{"formula": "amorphous InGaZnO4", "case": "O atom (bonded to 3 In and 1 Ga; 3.65 Å from the defect) at an O vacancy (charge 0; the missing O was bonded to 1 In and 3 Zn; nearest metals In at 1.6 Å, Zn at 1.8 Å, Zn at 2.2 Å, Zn at 2.6 Å and In at 3.2 Å)", "xc": "r²SCAN", "remark": "such values missed their lab check; a learned potential made the glass; the sign means little, as η is near 1", "¹⁷O C_Q [MHz]": -1.73, "quadrupolar asymmetry parameter ηQ": 0.92}
{"formula": "polar Pca2₁ Hf₀.₅Zr₀.₅O₂ with cation-site La and anion-site F fractions of 12.5% and 6.25% respectively", "case": "fully relaxed, one Hf₁₄Zr₁₄La₄O₆₀F₄ SQS, uniform switching through the tetragonal P4_2/nmc structure", "xc": "PBEsol", "remark": "not checked against measurements; the tetragonal structure is distorted", "ferroelectric switching barrier [meV per formula unit]": 43.8, "end-point energy difference of the switching path (final minus initial) at fixed dopant arrangement [meV per formula unit]": 29.4, "Ps = ΔP/2 along the c axis [μC/cm²]": 41.1}
{"formula": "tantalum at the coincidence interface of copper (111) with silicon-terminated 3C-SiC(111)", "case": "Γ = 1/0.72 atoms/nm², 13:9 interface supercell, twisted by 13.9°, SiC lattice strained -1.4% and -1.4%", "xc": "RPBE", "remark": "the same calculation in r2SCAN missed its lab check; an idealized interface, with no sites tried inside the SiC; the conductor would break within itself first; includes a transfer of charge that parted faces wouldn't have", "change in ideal work of separation per segregant atom, Rice-Wang thermodynamic model, segregant on the SiC fracture surface (negative if embrittling) [eV]": 1.29}
{"formula": "gas-phase reaction SiCl3N(C(CH3)(NCH(CH3)2))(CH(CH3)2) → SiCl3NHCH(CH3)2 + CH3CH(CH3)NCCH2", "xc": "ωB97M-V//PBE0-D3(BJ)", "remark": "not checked against measurements", "reaction enthalpy at 298 K [kJ mol⁻¹]": 140.0}
{"formula": "CH₃CHOH(ads) on Co(0001)", "xc": "r2SCAN+rVV10//rev-vdW-DF2", "remark": "the same calculation in rev-vdW-DF2 missed its lab check", "formation energy taking CH₄(g), H₂O(g) and H₂(g) as reference states [eV]": 1.75}
{"formula": "reaction Ni(CH2CHCH2)(Cp)* + H* → Ni(CH2CHCH2)* + CpH* on Ni/Si-terminated NiSi(010) (axes b < a < c)", "xc": "harmonic transition-state theory on r2SCAN+rVV10//rev-vdW-DF2", "remark": "the same calculation in rev-vdW-DF2 missed its lab check on barriers; the path may rise further; only an estimate, as no saddle converged", "log10 of the forward rate constant in s⁻¹ at 200 °C, per site at unit coverages": 2.7, "log10 of the forward rate constant in s⁻¹ at 300 °C, per site at unit coverages": 4.3, "log10 of the forward rate constant in s⁻¹ at 400 °C, per site at unit coverages": 5.5, "log₁₀(k_−1/s⁻¹), reverse step, per site with θ = 1 for each reacting adsorbate, T = 300 °C": -15.0}
{"formula": "V_O with 2 added Cl near the a-Al₂O₃/a-InGaZnO₄ interface", "case": "at a depth of 0.6 Å in amorphous Al₂O₃ from interface 1", "xc": "r²SCAN", "remark": "one site in one model; a lower structure may be missing; not checked against measurements", "binding energy of 2 Cl relative to free atoms (positive = bound), in charge state +2 before and after [eV]": 1.02, "binding energy of 2 Cl relative to free atoms (positive = bound), with the Fermi level at the valence band maximum of amorphous InGaZnO₄ [eV]": 1.02, "Eb relative to 2 free Cl atoms (positive if bound), EF at midgap of a-InGaZnO₄ [eV]": 2.51, "−ΔE for the capture of 2 free Cl atoms, EF at the CBM of a-InGaZnO₄ [eV]": 4.02}
{"formula": "gas-phase dissociation Se(tBu)Cl⁺ → SeCl + tBu⁺", "xc": "ωB97M-V//ωB97X-D3(BJ)", "remark": "not checked against measurements", "dissociation energy at 0 K [eV]": 0.73}
{"formula": "hydrolysis of the Si–H bond of Si(OH)₃-H in water", "case": "associative route in pure H₂O, 3 explicit waters in addition to the reactants", "xc": "PBE0-D3(BJ)/SMD//B3LYP-D4", "remark": "this method missed its lab check", "Gibbs energy change ΔG for forming the prereaction complex from the separated reactants at 25 °C [kJ mol⁻¹]": 6.3, "free energy of activation from the separated reactants to the first transition state at 25 °C (Si–O bond formation with 2 hydrogen transfers) [kJ mol⁻¹]": 81.2, "Gibbs free energy of the intermediate (adduct) relative to the separated reactants at 25 °C [kJ mol⁻¹]": 81.5, "ΔG(separated reactants → TS2) for Si–H bond cleavage with transfer of H at 25 °C [kJ mol⁻¹]": 94.7, "Gibbs energy ΔG of the post-reactive complex relative to the reactants at infinite separation (25 °C) [kJ mol⁻¹]": -67.3}
{"formula": "the gas-phase reaction HfCl4 + Si(OSiH3)3 → HfCl3 + SiCl(OSiH3)3", "case": "second reactant: a molecular model of an E′ centre, which is a threefold Si with an unpaired electron; surface modeled: silica", "xc": "transition-state theory with Eckart tunneling on ωB97M-V//ωB97X-D3(BJ)", "remark": "not checked against measurements; another of the model's groups binds in the highest saddle, which may lie too low; overstated, as the saddle lies below the reactants; strong spin-orbit coupling is left out", "log10 P_rxn (per collision, T = 100 °C, high-pressure limit)": -4.3, "log10 P_rxn (per collision, T = 200 °C, high-pressure limit)": -4.9, "log10 P_rxn (per collision, T = 300 °C, high-pressure limit)": -5.2, "log10 P_rxn (per collision, T = 400 °C, high-pressure limit)": -5.3}
{"formula": "aqueous oxidation of the Si-H bond of Si(OSiH3)(SiH3)(OH)-H (a cluster model of silicon with oxygen) by H2O2", "case": "1 M etchant, 3 extra explicit solvent waters, competing path to the lowest found, oxidation in multiple steps", "xc": "ωB97M-V/SMD//B3LYP-D4", "remark": "this method missed its lab check; probably too high, as this functional overestimates saddles with a long O-O bond", "activation free energy at 25 °C (largest rise from the reactants or any earlier minimum) [kJ mol⁻¹]": 129.0}
{"formula": "gas-phase dissociation EtC≡CEt → CH3CHCCCH2CH3 + H", "case": "parent molecule: 3-hexyne", "xc": "B2GP-PLYP-D3(BJ)//ωB97X-D3(BJ)", "remark": "not checked against measurements", "BDE(0 K) [eV]": 3.66}